Relaxed structures from a DFT study of Zn on Si's site near the interface of amorphous SiO2 on amorphous InGaZnO4

They can include metastable forms and reference structures, such as a clean host or a free molecule. Learned potentials proposed many of the starting structures, and made any amorphous part.

A periodic cell (Ga20In20O150Si34Zn21), relaxed in r2SCAN:
245
Lattice="11 0 0 0 11 0 0 0 26.3236" pbc="T T T"
O 6.877 4.553 0.015
Si 9.346 10.1 0.088
O 4.747 10.305 0.137
O 7.65 9.983 0.155
O 9.784 0.571 0.436
O 6.743 1.901 0.462
O 1.57 7.485 0.536
O 4.65 3.758 0.635
Zn 0.475 5.796 0.585
Zn 8.85 2.153 0.663
Ga 6.31 0.159 0.753
O 2.162 2.512 0.756
O 2.079 10.432 0.828
In 5.436 5.815 0.965
O 9.575 6.033 1.021
O 6.695 7.476 1.175
O 10.034 9.057 1.152
In 8.695 7.596 1.938
Ga 0.95 8.771 1.894
Zn 3.02 3.901 1.997
In 1.91 1.03 2.222
O 9.063 3.247 2.22
O 1.088 4.752 2.194
O 6.109 10.802 2.518
O 4.334 5.434 2.7
Zn 4.653 9.415 2.688
O 2.732 8.497 2.828
Ga 10.711 3.641 2.879
O 10.965 7.53 3.086
O 6.043 2.867 3.176
O 0.761 10.292 3.156
O 3.545 10.97 3.311
O 0.482 2.055 3.364
Zn 7.898 2.507 3.539
O 3.188 2.571 3.462
Zn 3.705 7.035 3.729
O 8.201 8.584 3.697
Ga 5.595 4.534 3.791
O 7.054 5.66 3.911
Zn 0.816 5.952 3.877
Zn 7.436 10.32 3.91
In 5.064 1.24 4.021
Ga 2.286 9.88 4.146
O 5.173 8.255 4.233
O 8.605 0.839 4.279
O 10.377 4.587 4.49
In 10.69 0.636 4.699
In 9.99 8.216 4.823
O 2.44 6.183 4.893
Zn 6.858 7.435 4.864
Ga 2.61 2.273 5.194
O 6.173 10.925 5.301
O 1.82 0.617 5.418
In 8.416 4.978 5.399
O 4.82 4.62 5.454
O 7.339 3.162 5.572
O 2.748 9.062 5.691
O 10.713 9.846 5.784
O 8.618 6.998 5.878
O 4.314 1.944 5.955
Zn 5.047 9.346 5.961
O 0.23 7.003 6.097
O 1.905 3.636 6.241
O 10.16 1.929 6.314
Zn 10.932 3.723 6.286
Ga 3.2 5.029 6.255
In 7.976 1.272 6.402
Ga 1.934 7.576 6.426
Ga 5.684 3.541 6.746
O 6.243 7.973 6.907
O 9.492 4.769 7.27
O 3.13 6.495 7.339
In 2.106 10.546 7.251
O 8.291 10.47 7.362
Ga 10.062 6.611 7.525
O 6.681 4.918 7.64
O 4.293 10.216 7.58
Ga 4.605 1.027 7.691
O 6.222 1.893 7.672
Zn 10.154 9.825 7.672
Ga 7.603 8.828 7.807
O 4.06 3.985 7.9
O 1.566 8.663 8.122
O 2.862 1.346 8.334
Zn 10.478 1.747 8.302
Zn 5.69 6.652 8.32
O 9.277 8.118 8.298
O 0.423 0.082 8.414
O 8.577 2.207 8.518
Ga 2.512 3.154 8.592
Ga 8.058 4.041 8.59
O 0.666 3.284 8.818
O 0.402 6.118 8.764
In 2.314 6.971 9.253
Ga 6.936 1.511 9.539
O 4.363 7.713 9.452
O 6.909 9.133 9.51
O 5.186 0.719 9.733
In 4.861 9.643 9.738
Ga 10.884 4.673 9.788
Zn 4.946 4.212 9.857
O 9.017 4.956 9.918
Zn 1.002 9.796 9.917
O 6.741 3.353 9.978
O 6.259 6.153 10.28
O 3.274 3.143 10.354
O 3.434 5.622 10.35
O 2.883 10.116 10.617
O 10.239 10.237 10.615
In 3.134 1.178 10.762
O 1.215 7.949 10.904
In 8.386 9.437 10.882
O 7.869 0.754 11.021
Ga 7.867 5.86 11.115
Ga 4.712 6.801 11.234
O 9.938 2.657 11.447
O 0.674 5.087 11.39
Ga 10.39 0.862 11.527
O 8.886 7.319 11.646
O 1.21 1.085 11.698
In 7.892 2.837 11.878
Zn 2.829 4.569 11.884
O 4.857 8.63 12.007
O 2.008 7.707 12.173
O 5.789 2.45 12.343
In 10.934 6.856 12.277
O 7.57 4.782 12.566
O 4.486 5.566 12.632
In 2.939 9.543 12.731
Zn 0.115 3.763 12.775
O 7.561 9.426 12.806
O 3.634 0.802 12.879
O 9.879 0.007 13.182
Zn 7.86 0.294 13.313
O 2.114 3.479 13.282
Si 5.055 1.492 13.446
Zn 8.477 7.881 13.631
O 10.404 8.391 13.628
Ga 5.799 9.189 13.562
In 5.761 4.361 13.678
O 10.342 5.438 13.703
O 5.935 0.15 13.756
In 1.633 1.449 13.779
O 1.296 10.289 13.916
O 8.156 2.101 13.96
Si 10.714 9.915 14.067
O 10.799 2.457 14.218
O 6.618 7.744 14.468
O 4.076 9.236 14.539
O 4.755 2.621 14.58
Si 9.375 2.483 14.975
Zn 3.055 3.655 15
Si 9.767 5.393 15.209
O 6.339 5.194 15.415
O 8.632 6.586 15.376
O 9.073 3.978 15.519
Si 6.963 6.622 15.616
O 10.148 10.04 15.587
O 3.303 5.4 15.666
O 2.296 1.902 15.752
Si 4.026 9.643 16.13
O 10.998 5.604 16.222
O 9.492 1.511 16.261
O 5.295 10.601 16.362
O 2.681 10.436 16.552
O 7.795 10.632 16.673
Si 9.374 10.958 16.67
Si 2.472 0.977 17.07
O 6.621 7.208 17.083
O 4.233 8.377 17.09
Si 3.504 5.108 17.214
Si 6.424 0.166 17.345
O 4.326 3.706 17.282
O 6.251 1.776 17.437
Si 0.493 5.445 17.738
O 2.011 4.909 17.89
Si 5.251 7.432 17.923
O 1.165 1.098 18.005
O 3.73 1.349 18.032
Si 4.914 2.459 18.075
O 9.983 10.686 18.137
O 4.39 6.097 18.156
O 0.411 6.942 18.364
O 10.488 4.458 18.548
O 6.305 10.603 18.856
Si 10.952 0.682 18.972
O 5.744 8.081 19.334
O 10.052 1.968 19.365
O 5.301 2.932 19.576
O 2.484 8.04 19.653
Si 10.299 3.489 19.824
Si 1.025 7.337 19.788
Si 5.771 9.582 19.972
O 0.51 10.967 20.302
O 4.231 9.875 20.395
O 3.104 4.063 20.488
O 0.049 8.38 20.545
O 0.637 3.465 20.728
O 9.06 4.013 20.747
O 1.206 6.003 20.674
Si 4.665 3.8 20.767
O 5.332 5.272 20.94
Si 3.243 8.718 20.922
Si 1.726 4.558 21.148
Si 0.577 9.714 21.31
O 6.628 9.742 21.324
O 4.014 7.546 21.745
O 2.097 9.433 21.817
O 4.853 2.984 22.147
Si 5.031 6.346 22.114
Si 8.77 3.921 22.333
O 6.472 6.963 22.468
O 7.463 3.022 22.608
O 10.688 9.989 22.606
O 1.91 4.679 22.744
Si 6.645 10.338 22.846
O 5.978 0.809 22.927
O 8.897 8.05 22.862
O 8.531 5.397 23.03
Si 6.035 2.404 23.077
O 10.11 3.376 23.053
Si 7.864 6.876 23.244
O 8.215 10.589 23.188
O 4.388 5.522 23.38
Si 9.389 9.513 23.404
Si 2.926 5.037 23.934
O 5.965 9.341 23.895
O 5.732 2.846 24.603
Si 10.562 3.424 24.614
O 2.38 6.34 24.749
O 0.741 2.344 24.847
O 2.976 3.687 24.84
O 7.608 6.925 24.857
O 9.751 9.465 24.971
O 2.858 9.08 25.107
O 2.996 0.914 25.161
O 10.907 4.925 25.18
O 9.138 3.17 25.388
Si 2.247 2.359 25.464
In 8.714 5.266 25.678
Si 2.775 7.568 25.734
In 6.205 8.441 25.68
Si 3.157 10.468 25.935
Si 5.947 3.208 26.159
O 4.327 7.274 26.221

A periodic cell (Ga20In20O150Si34Zn21, charge -2), relaxed in r2SCAN:
245
Lattice="11 0 0 0 11 0 0 0 26.3236" pbc="T T T"
O 4.791 10.311 0.027
Si 9.313 10.057 0.097
O 7.624 9.969 0.175
O 9.774 0.542 0.325
O 6.746 1.887 0.423
O 1.554 7.494 0.522
O 4.652 3.739 0.596
Zn 0.472 5.789 0.611
Zn 8.856 2.118 0.654
O 2.174 2.52 0.743
Ga 6.294 0.158 0.765
O 2.143 10.478 0.808
In 5.43 5.787 0.967
O 9.569 6.031 1.004
O 6.711 7.426 1.143
O 10.002 9.051 1.185
Zn 2.984 3.907 2.026
In 8.686 7.559 1.978
Ga 0.918 8.722 1.952
In 1.915 1.027 2.226
O 9.018 3.228 2.187
O 1.061 4.743 2.198
O 6.074 10.787 2.514
O 4.304 5.407 2.68
O 2.68 8.486 2.84
Zn 4.629 9.409 2.764
Ga 10.666 3.633 2.862
O 10.9 7.494 3.091
O 0.746 10.288 3.124
O 5.996 2.854 3.151
O 0.418 2.025 3.3
O 3.523 10.95 3.334
O 3.156 2.534 3.438
Zn 7.861 2.515 3.549
Zn 3.665 7.013 3.729
O 8.156 8.58 3.699
Ga 5.564 4.515 3.811
O 7.024 5.645 3.896
Zn 7.397 10.316 3.95
Zn 0.747 5.926 3.972
In 5.037 1.237 4.053
O 5.143 8.208 4.223
Ga 2.237 9.893 4.178
O 8.57 0.835 4.268
O 10.29 4.577 4.442
In 10.652 0.645 4.699
In 9.93 8.217 4.839
O 2.408 6.206 4.89
Zn 6.814 7.412 4.893
Ga 2.59 2.279 5.195
O 6.099 10.881 5.296
O 1.789 0.621 5.409
In 8.348 4.955 5.436
O 7.294 3.131 5.528
O 4.771 4.634 5.451
O 2.766 9.066 5.692
O 10.767 9.829 5.728
O 8.571 6.982 5.87
O 4.276 1.934 5.972
O 1.802 3.693 6.023
Zn 4.979 9.309 5.995
O 0.19 7 6.06
O 10.13 1.909 6.333
Zn 10.893 3.704 6.26
Ga 3.121 5.035 6.286
In 7.953 1.303 6.439
Ga 1.886 7.605 6.449
Ga 5.553 3.541 6.8
O 6.22 7.949 6.891
O 9.512 4.755 7.216
O 8.317 10.41 7.165
In 2.098 10.588 7.277
O 3.008 6.498 7.377
Ga 10.037 6.598 7.518
O 6.676 4.871 7.613
Zn 10.169 9.812 7.618
O 4.258 10.219 7.612
O 6.179 1.926 7.702
Ga 4.585 1.022 7.791
O 3.908 4.01 7.788
Ga 7.574 8.84 7.768
O 1.519 8.703 8.058
O 9.256 8.133 8.257
O 0.386 0.085 8.412
O 2.842 1.375 8.391
Zn 10.467 1.768 8.363
Zn 5.763 6.552 8.363
O 8.528 2.17 8.519
Ga 2.584 3.184 8.742
Ga 7.966 3.989 8.655
O 0.416 6.179 8.73
O 0.715 3.3 8.809
In 2.288 7.112 9.329
O 4.441 7.632 9.386
O 6.911 9.294 9.439
Ga 6.91 1.473 9.627
O 5.147 0.717 9.745
Ga 10.873 4.716 9.67
O 9.034 5.035 9.729
In 4.825 9.594 9.768
Zn 0.929 9.778 9.94
O 6.764 3.317 10.098
O 6.461 6.283 10.304
O 3.282 3.153 10.497
O 3.217 5.832 10.64
O 2.9 10.109 10.643
O 10.237 10.38 10.681
In 8.404 9.488 10.839
In 3.108 1.124 10.902
O 1.283 8.156 10.947
Zn 5.088 3.814 11.037
O 7.723 0.677 11.104
Ga 8.054 5.883 11.103
Ga 4.814 6.668 11.196
O 9.723 2.552 11.311
O 0.482 5.028 11.372
O 9.028 7.396 11.572
Ga 10.464 0.925 11.687
O 1.218 1.444 11.822
Zn 2.41 4.576 11.784
O 4.721 8.436 12.01
In 7.746 2.806 12.056
In 0.109 7.025 12.24
O 5.691 2.372 12.349
O 5.034 5.207 12.41
O 8.34 4.743 12.494
Zn 10.325 3.964 12.566
In 2.64 8.921 12.669
O 7.457 9.357 12.695
O 3.572 0.958 12.968
O 9.853 0.038 13.279
Zn 7.83 0.209 13.287
O 1.936 7.069 13.316
Si 5.035 1.438 13.53
Zn 8.444 7.888 13.53
Ga 5.7 9.136 13.49
O 2.502 3.924 13.575
O 5.905 0.067 13.699
O 10.298 8.422 13.68
O 1.306 10.214 13.729
In 1.8 1.857 13.858
O 10.639 5.537 13.857
O 8.168 2.021 14.039
O 10.782 2.646 14.028
Si 10.762 9.918 14.072
In 4.613 4.367 14.3
O 6.617 7.733 14.425
Zn 1.758 5.592 14.483
O 4.051 9.177 14.508
O 4.839 2.37 14.807
Si 9.444 2.488 14.933
O 6.251 5.157 15.242
Si 9.785 5.405 15.22
O 8.598 6.515 15.349
O 9.134 3.975 15.527
Si 6.917 6.547 15.506
O 10.325 10.055 15.648
O 3.327 5.556 15.675
O 1.998 1.845 15.882
Si 4.046 9.601 16.076
O 9.699 1.537 16.221
O 0.037 5.63 16.26
O 5.348 10.524 16.332
O 2.722 10.385 16.561
O 7.877 10.72 16.553
Si 9.473 10.993 16.633
O 6.604 7.094 17.013
Si 2.425 0.908 17.081
O 4.249 8.338 17.062
O 4.369 3.732 17.164
Si 3.508 5.089 17.202
Si 6.485 0.153 17.256
O 6.277 1.756 17.391
Si 0.506 5.443 17.782
O 2.019 4.881 17.857
Si 5.268 7.388 17.871
O 3.738 1.362 17.951
Si 4.92 2.453 17.953
O 1.265 0.901 18.222
O 4.375 6.073 18.166
O 9.942 10.702 18.156
O 0.447 6.943 18.393
O 10.489 4.476 18.577
O 6.429 10.56 18.774
Si 10.925 0.634 19.038
O 10.065 1.974 19.349
O 5.799 8.049 19.272
O 5.297 2.953 19.464
O 2.527 8.068 19.622
Si 10.3 3.48 19.833
Si 1.095 7.334 19.801
Si 5.857 9.559 19.886
O 4.318 9.882 20.312
O 3.104 3.961 20.494
O 0.304 10.952 20.451
O 1.319 5.981 20.64
O 0.122 8.334 20.61
O 0.631 3.466 20.741
Si 4.686 3.758 20.703
O 9.061 4.002 20.754
O 5.294 5.255 20.886
Si 3.311 8.759 20.866
Si 1.755 4.522 21.149
O 6.692 9.713 21.258
Si 0.608 9.683 21.379
O 4.052 7.572 21.702
O 2.182 9.512 21.753
O 4.933 2.93 22.068
Si 5.03 6.335 22.062
Si 8.793 3.895 22.344
O 6.49 6.907 22.402
O 7.513 2.963 22.614
O 1.91 4.676 22.742
O 8.908 7.988 22.829
O 10.82 9.822 22.761
Si 6.731 10.293 22.787
O 6.046 0.756 22.899
Si 6.074 2.353 23.049
O 8.527 5.36 23.038
O 10.143 3.37 23.052
O 8.314 10.547 23.094
Si 7.852 6.84 23.23
O 4.381 5.522 23.331
Si 9.42 9.425 23.422
O 6.087 9.275 23.837
Si 2.93 5.054 23.926
O 5.728 2.809 24.56
Si 10.583 3.428 24.62
O 2.393 6.366 24.723
O 0.766 2.35 24.834
O 2.99 3.706 24.826
O 7.582 6.899 24.831
O 9.661 9.337 25.003
O 3.024 0.938 25.118
O 2.86 9.091 25.09
O 10.923 4.929 25.177
O 9.16 3.165 25.386
Si 2.271 2.372 25.459
In 8.71 5.257 25.676
Si 2.771 7.585 25.735
In 6.204 8.44 25.681
Si 3.185 10.491 25.903
Si 5.944 3.189 26.122
O 4.32 7.276 26.222
O 6.866 4.539 26.28

A periodic cell (Ga20In20O150Si34Zn21, charge -2), relaxed in r2SCAN:
245
Lattice="11 0 0 0 11 0 0 0 26.3236" pbc="T T T"
O 6.878 4.554 0.011
Si 9.311 10.082 0.076
O 4.76 10.323 0.075
O 7.621 9.991 0.172
O 9.764 0.57 0.305
O 6.74 1.913 0.444
O 1.57 7.513 0.528
O 4.64 3.774 0.591
Zn 0.481 5.821 0.597
Ga 6.29 0.18 0.749
Zn 8.865 2.148 0.667
O 2.164 2.54 0.741
O 2.099 10.477 0.818
In 5.438 5.817 0.968
O 9.584 6.071 1.007
O 6.718 7.459 1.16
O 10.012 9.09 1.171
Ga 0.942 8.791 1.929
Zn 3.01 3.939 2.009
In 8.7 7.599 1.982
In 1.912 1.066 2.227
O 9.05 3.291 2.178
O 1.089 4.793 2.197
O 6.081 10.845 2.508
O 4.33 5.463 2.693
Zn 4.624 9.47 2.717
O 2.698 8.548 2.835
Ga 10.691 3.695 2.871
O 10.926 7.557 3.089
O 6.019 2.944 3.151
O 0.746 10.334 3.152
O 3.532 0.007 3.331
O 0.43 2.082 3.302
O 3.168 2.577 3.421
Zn 7.884 2.609 3.542
Zn 3.691 7.079 3.72
O 8.175 8.642 3.697
Ga 5.612 4.604 3.825
O 7.073 5.738 3.897
Zn 0.795 5.991 3.938
Zn 7.431 10.392 3.909
In 5.052 1.312 4.022
O 5.156 8.299 4.207
Ga 2.254 9.952 4.182
O 8.586 0.92 4.258
O 10.327 4.658 4.452
In 10.668 0.725 4.715
In 9.963 8.291 4.827
O 2.427 6.298 4.894
Zn 6.831 7.49 4.885
Ga 2.603 2.333 5.186
O 6.16 10.987 5.279
O 1.793 0.68 5.42
In 8.413 5.051 5.442
O 7.335 3.262 5.514
O 4.823 4.771 5.465
O 2.742 9.139 5.711
O 10.652 9.931 5.774
O 4.303 2.024 5.927
O 8.603 7.072 5.901
Zn 5.013 9.406 5.932
O 1.826 3.779 5.968
O 0.196 7.08 6.084
O 10.118 2.03 6.31
Zn 10.931 3.812 6.301
Ga 3.138 5.109 6.275
In 7.942 1.392 6.398
Ga 1.888 7.676 6.46
Ga 5.594 3.676 6.806
O 6.224 8.027 6.857
O 9.524 4.858 7.294
O 8.249 10.581 7.344
In 2.132 10.672 7.323
O 2.959 6.543 7.4
Ga 10.031 6.726 7.532
O 4.305 10.33 7.518
Ga 4.638 1.141 7.74
O 6.219 2.078 7.655
O 6.707 4.975 7.688
Ga 7.559 8.924 7.748
Zn 10.129 9.964 7.682
O 3.942 4.107 7.774
O 1.523 8.771 8.094
O 2.894 1.496 8.325
Zn 10.503 1.865 8.305
O 9.237 8.247 8.286
O 0.413 0.2 8.401
Zn 5.769 6.616 8.383
O 8.567 2.248 8.538
O 0.754 3.416 8.721
Ga 7.993 4.053 8.696
Ga 2.641 3.291 8.769
O 0.336 6.343 8.835
In 2.289 7.187 9.348
O 4.474 7.68 9.387
O 6.879 9.187 9.452
O 5.272 0.757 9.642
Ga 7.011 1.489 9.595
In 4.82 9.675 9.608
Ga 10.903 4.778 9.657
O 9.044 4.97 9.916
Zn 0.977 9.752 9.954
O 6.83 3.328 10.169
O 2.891 10.216 10.273
O 6.433 6.246 10.419
O 3.306 3.151 10.509
O 3.238 5.826 10.515
O 10.232 10.31 10.55
In 3.007 1.145 10.84
In 8.426 9.372 10.776
O 7.838 0.648 11.066
Zn 5.102 3.744 11.069
O 1.371 8.183 11.128
Ga 8.032 5.896 11.179
Ga 4.766 6.673 11.193
O 0.647 4.962 11.301
O 9.779 2.566 11.412
Ga 10.393 0.831 11.607
O 9.061 7.354 11.595
O 1.145 1.401 11.837
Zn 2.593 4.837 11.996
In 7.816 2.747 12.068
O 4.563 8.354 12.112
In 0.114 6.885 12.236
O 5.758 2.314 12.342
O 4.754 5.131 12.426
Zn 0.047 3.587 12.55
O 7.383 9.229 12.61
O 8.001 4.818 12.764
O 3.583 0.903 12.863
In 2.571 8.64 12.953
O 9.834 10.859 13.148
Zn 7.788 0.077 13.166
O 1.938 6.687 13.342
Si 5.029 1.383 13.472
O 10.39 5.333 13.537
Ga 5.591 9.122 13.501
O 2.313 3.782 13.612
Zn 8.478 8.001 13.595
O 10.389 8.334 13.726
O 5.868 10.994 13.659
O 1.321 10.181 13.787
In 1.845 1.618 13.924
O 8.187 1.806 13.958
O 10.818 2.406 14.118
Si 8.931 5.098 14.148
Si 10.759 9.869 14.066
In 4.444 4.289 14.373
O 6.45 7.938 14.616
O 3.931 9.144 14.594
O 4.777 2.29 14.756
Zn 1.535 5.392 14.752
Si 9.402 2.371 14.895
O 8.384 6.448 14.902
O 6.118 5.213 15.09
O 8.877 3.882 15.18
Si 6.774 6.589 15.435
O 10.271 10.107 15.605
O 3.323 5.484 15.754
O 2.068 1.648 15.926
O 0.26 5.228 16.101
Si 4.033 9.511 16.177
O 9.561 1.557 16.283
O 5.288 10.514 16.328
O 7.832 10.645 16.542
Si 9.411 10.986 16.642
O 2.709 10.218 16.775
O 6.701 6.931 17.027
O 4.387 8.237 17.097
Si 2.43 0.781 17.193
O 4.391 3.638 17.171
Si 6.451 0.088 17.259
Si 3.535 5.009 17.279
O 6.265 1.69 17.419
Si 0.55 5.262 17.634
Si 5.383 7.263 17.911
O 3.737 1.278 18.044
Si 4.912 2.376 18.004
O 2.096 4.807 18.004
O 9.912 10.668 18.143
O 4.476 5.965 18.212
O 1.236 0.864 18.288
O 0.397 6.783 18.258
O 10.526 4.345 18.518
O 6.412 10.47 18.761
Si 10.874 0.586 19.067
O 5.921 7.941 19.299
O 10.012 1.912 19.4
O 5.28 2.887 19.508
O 2.469 7.925 19.502
Si 1.011 7.216 19.663
Si 10.312 3.434 19.812
Si 5.85 9.468 19.877
O 4.277 9.725 20.193
O 0.058 8.267 20.449
O 0.227 10.878 20.469
O 3.121 3.995 20.556
O 1.214 5.934 20.621
O 0.645 3.393 20.733
Si 4.688 3.712 20.741
O 9.087 4.003 20.738
Si 3.253 8.613 20.74
O 5.381 5.171 20.92
Si 1.718 4.505 21.142
Si 0.562 9.554 21.301
O 6.62 9.709 21.271
O 4.007 7.452 21.598
O 2.142 9.372 21.638
Si 5.019 6.277 22.042
O 4.909 2.873 22.104
Si 8.787 3.886 22.317
O 6.436 6.918 22.433
O 7.511 2.941 22.58
O 1.852 4.69 22.743
O 10.834 9.661 22.723
O 8.87 7.948 22.835
Si 6.734 10.284 22.792
O 6.067 0.747 22.968
O 8.478 5.335 23.028
O 8.334 10.515 23.032
Si 6.085 2.347 23.068
O 10.131 3.377 23.051
Si 7.81 6.81 23.234
O 4.35 5.488 23.314
Si 9.416 9.379 23.396
Si 2.895 5.047 23.91
O 6.104 9.278 23.861
O 5.759 2.847 24.573
Si 10.566 3.435 24.615
O 2.391 6.362 24.732
O 0.741 2.35 24.843
O 2.968 3.699 24.813
O 7.559 6.873 24.842
O 9.646 9.353 24.985
O 3 0.937 25.136
O 2.856 9.1 25.095
O 10.914 4.934 25.184
O 9.142 3.18 25.384
Si 2.248 2.376 25.456
In 8.714 5.267 25.695
Si 2.776 7.588 25.73
In 6.219 8.441 25.687
Si 3.16 10.494 25.919
Si 5.946 3.216 26.138
O 4.329 7.29 26.214

A periodic cell (Ga20In20O150Si34Zn21, charge -2), relaxed in r2SCAN:
245
Lattice="11 0 0 0 11 0 0 0 26.3236" pbc="T T T"
O 6.897 4.525 0.015
O 4.786 10.292 0.031
Si 9.328 10.045 0.11
O 7.637 9.946 0.171
O 9.778 0.527 0.385
O 6.745 1.864 0.403
O 1.545 7.463 0.515
Zn 8.859 2.118 0.633
O 4.658 3.723 0.571
Zn 0.455 5.757 0.625
O 2.175 2.502 0.733
Ga 6.301 0.135 0.75
O 2.139 10.455 0.796
In 5.411 5.771 0.947
O 9.55 6.006 0.991
O 6.663 7.434 1.152
O 10 9.02 1.194
In 8.652 7.54 1.933
Ga 0.922 8.668 1.947
Zn 2.966 3.872 2.023
In 1.911 0.99 2.211
O 9.021 3.194 2.203
O 1.04 4.699 2.217
O 6.085 10.743 2.5
O 4.291 5.364 2.668
Zn 4.649 9.345 2.744
O 2.711 8.429 2.824
Ga 10.669 3.571 2.89
O 5.997 2.791 3.14
O 10.932 7.428 3.08
O 0.761 10.225 3.115
O 0.416 1.958 3.304
O 3.535 10.906 3.303
Zn 7.86 2.436 3.529
O 3.126 2.51 3.46
Zn 3.664 6.963 3.741
O 8.162 8.525 3.681
Ga 5.549 4.457 3.774
O 7.011 5.574 3.888
Zn 7.407 10.257 3.927
In 5.045 1.171 4.033
Zn 0.738 5.863 4
O 5.161 8.149 4.229
Ga 2.261 9.841 4.157
O 8.575 0.775 4.266
O 10.328 4.462 4.516
In 10.659 0.574 4.697
In 9.942 8.146 4.806
O 2.432 6.089 4.909
Zn 6.83 7.356 4.885
Ga 2.594 2.203 5.216
O 6.12 10.823 5.287
O 1.8 0.537 5.389
O 4.767 4.529 5.427
In 8.355 4.882 5.402
O 7.289 3.054 5.541
O 2.79 8.972 5.65
O 10.761 9.753 5.713
O 8.577 6.909 5.822
O 4.302 1.876 5.94
O 0.205 6.891 6.01
Zn 4.997 9.267 5.997
O 1.863 3.563 6.249
O 10.129 1.812 6.346
Ga 3.184 4.96 6.311
In 7.96 1.208 6.44
Zn 10.883 3.61 6.396
Ga 1.925 7.49 6.416
Ga 5.628 3.445 6.729
O 6.225 7.928 6.933
O 9.426 4.699 7.249
O 8.347 10.346 7.225
In 2.081 10.445 7.253
O 3.132 6.438 7.383
Ga 10.05 6.522 7.485
O 6.616 4.854 7.575
Zn 10.207 9.65 7.611
O 4.256 10.142 7.619
Ga 4.543 0.951 7.745
O 6.172 1.8 7.674
Ga 7.572 8.803 7.85
O 3.993 3.883 7.869
O 1.47 8.553 7.95
O 2.77 1.272 8.213
O 9.246 8.021 8.245
Zn 5.577 6.659 8.338
Zn 10.377 1.586 8.395
O 0.382 10.95 8.42
O 8.503 2.174 8.522
Ga 2.397 3.037 8.522
Ga 7.968 4.021 8.597
O 0.425 5.973 8.633
O 0.546 3.19 8.763
In 2.206 7.014 9.325
O 4.281 7.734 9.48
O 6.902 9.276 9.516
Ga 6.824 1.519 9.578
Ga 10.79 4.623 9.739
O 5.058 0.734 9.753
Zn 4.845 4.162 9.802
O 6.634 3.371 9.935
O 8.942 4.992 9.86
In 4.8 9.639 9.886
Zn 0.874 9.82 10.041
O 3.164 3.077 10.266
O 6.267 6.238 10.255
O 3.474 5.594 10.351
O 10.201 10.546 10.712
O 1.137 8.085 10.782
O 2.811 10.151 10.774
In 8.383 9.617 10.922
In 3.112 1.173 10.977
O 7.708 0.818 11.053
Ga 7.883 5.957 11.119
O 0.623 5.12 11.274
Ga 4.733 6.763 11.259
O 9.838 2.779 11.442
Zn 2.582 4.459 11.621
O 8.903 7.423 11.592
Ga 10.471 1.067 11.759
O 1.231 1.516 11.889
In 7.803 2.903 11.905
O 4.783 8.604 12.011
In 0.111 7.032 12.259
O 5.737 2.538 12.351
O 7.485 4.864 12.538
Zn 0.034 3.921 12.759
O 4.495 5.686 12.774
In 2.684 9.099 12.775
O 7.503 9.491 12.794
O 3.619 1.057 13.019
O 1.971 7.234 13.221
O 9.833 0.141 13.297
Zn 7.834 0.343 13.416
O 2.079 3.958 13.365
Si 5.089 1.59 13.531
O 10.265 5.584 13.62
Zn 8.473 7.938 13.554
O 10.332 8.54 13.601
Ga 5.737 9.239 13.555
O 5.912 0.188 13.733
In 5.71 4.373 13.813
O 1.305 10.365 13.79
In 1.859 1.889 13.964
O 8.158 2.193 13.989
Zn 2.816 5.733 14.029
Si 10.754 10.022 14.08
O 10.809 2.578 14.165
O 6.631 7.807 14.462
O 4.066 9.241 14.554
O 4.951 2.628 14.735
Si 9.409 2.585 14.964
Si 9.787 5.509 15.155
O 8.683 6.706 15.405
O 9.128 4.085 15.515
O 6.459 5.257 15.455
Si 7.017 6.712 15.617
O 10.296 10.139 15.645
O 3.579 5.82 15.705
O 2.104 1.906 15.96
O 0.069 5.699 16.127
Si 4.053 9.643 16.14
O 9.555 1.612 16.256
O 5.344 10.59 16.343
O 2.728 10.425 16.621
O 7.86 10.705 16.582
Si 9.44 0.054 16.652
Si 3.619 5.166 17.128
O 6.671 7.288 17.093
O 4.276 8.41 17.147
Si 2.478 0.954 17.161
O 4.399 3.76 17.18
Si 6.482 0.185 17.288
O 6.31 1.791 17.398
Si 0.587 5.502 17.63
O 2.094 4.945 17.735
Si 5.296 7.442 17.936
O 3.799 1.386 18.025
Si 4.961 2.509 17.969
O 4.472 6.088 18.202
O 9.955 10.773 18.158
O 1.297 0.954 18.277
O 0.525 6.988 18.3
O 10.575 4.541 18.482
O 6.416 10.594 18.802
Si 10.929 0.704 19.05
O 10.077 2.058 19.32
O 5.798 8.084 19.361
O 5.372 3.002 19.478
O 2.571 8.119 19.602
Si 1.134 7.376 19.722
Si 10.349 3.577 19.753
Si 5.869 9.604 19.936
O 4.34 9.931 20.39
O 0.264 0.012 20.472
O 3.147 4.018 20.459
O 0.141 8.38 20.517
O 1.351 6.041 20.6
O 0.667 3.526 20.683
Si 4.723 3.807 20.692
O 9.125 4.111 20.705
O 5.331 5.298 20.911
Si 3.316 8.792 20.878
Si 1.79 4.58 21.095
Si 0.597 9.706 21.34
O 6.737 9.767 21.287
O 4.031 7.596 21.731
O 2.165 9.542 21.736
O 4.944 2.97 22.064
Si 5.028 6.371 22.078
Si 8.825 3.94 22.282
O 6.479 6.96 22.437
O 7.542 2.999 22.526
O 1.932 4.702 22.698
O 10.818 9.806 22.734
Si 6.751 10.336 22.815
O 6.077 0.804 22.918
O 8.906 8.008 22.853
Si 6.112 2.405 23.015
O 10.157 3.398 23.02
O 8.527 5.379 23.034
Si 7.851 6.858 23.237
O 8.329 10.572 23.156
O 4.39 5.543 23.348
Si 9.437 9.439 23.435
Si 2.932 5.051 23.902
O 6.076 9.326 23.857
O 5.802 2.881 24.532
Si 10.582 3.414 24.591
O 2.372 6.347 24.716
O 0.762 2.334 24.82
O 2.981 3.695 24.8
O 7.58 6.897 24.843
O 9.714 9.353 25.014
O 3.026 0.924 25.113
O 2.853 9.073 25.084
O 10.918 4.906 25.181
O 9.155 3.137 25.35
Si 2.27 2.361 25.442
In 8.713 5.237 25.641
Si 2.756 7.564 25.72
In 6.186 8.432 25.666
Si 3.183 10.474 25.892
Si 5.967 3.188 26.111
O 4.306 7.257 26.207
